Calculated properties

According to MACE-MPA-0 (machine-learned potential), cubic Cu3AsS4 [P-43m, cubic] (+3% uniaxial strain along [001]) has an energy relative to the unstrained cell of 1.901 meV/atom and a uniaxial stress, positive in tension of 1.119 GPa. According to HSE12, cubic NbCu2 [Fd-3m, cubic] has a density of states within about 0.2 eV of the Fermi level of 0.464 states/eV per atom, a spin polarisation near the Fermi level of -46.89 %, a shear modulus (Hill average) of 50.14 GPa, a Young's modulus (Hill average) of 136.2 GPa, an elastic constant C11 of 263.8 GPa and an elastic constant C12 of 107.9 GPa.